Computed values

Sn<sub>2</sub>SbSe<sub>4</sub>(100) in Fdd2, orthorhombic, film 6.9 angstroms in thickness
functional: rMS-RPBEl
density of states within about 0.2 eV of the Fermi energy: 0.373 states/eV per atom